Computed values

According to RPBE//rev-vdW-DF2, tmm adsorbed on Ru(10-15) (tmm: trimethylenemethane) (remark: the same calculation in rev-vdW-DF2 missed its lab check) has a formation energy (against CH4(g) and H2(g)) of 3.45 eV.

At the optB88-vdW//rev-vdW-DF2 level, the CH2CH2CH2CH2CH ring adsorbed on Mo(110) (remark: the same calculation in rev-vdW-DF2 missed its lab check) shows a formation energy (against CH4(g) and H2(g)) of 2.99 eV.

At the HSE06 (relaxed in HSE06) level, the nitrogen-on-oxygen substitutional defect in InGaZnO4 (amorphous, low density, 5.24 g/cm³) (at an O site originally bonded to Ga at 1.81 Å, Ga at 1.86 Å, Zn at 2.00 Å, Fermi level at the conduction band minimum, against ½N2 and ½O2) (remark: a learned potential made the glass; not checked against measurements, and a related check on crystals missed; one site in one model; includes a lasting rearrangement of the glass) shows a formation energy (charge +1) of 6.14 eV.